Simulation summary

aqueous [Ga(C6H4O2)(OH)(H2O)3], octahedral, singlet, ligand bound by 2 phenolic O; ligand, in any protonation state: catecholate by B3LYP-D4/C-PCM with 12 explicit outer waters -> mean bond length from Ga to the ligand's phenolic O 1.977 Å, average gallium–hydroxide bond distance 1.904 Å, mean Ga–O(water) bond distance 2.073 Å, count of donated hydrogen bonds to outer-sphere water 5, number of HOH···solute hydrogen bonds from the outer waters 6